Au2CuSn (space group P4mm), (110) surface, 7.5 Å film by GGA-PBE -> work function 4.48 eV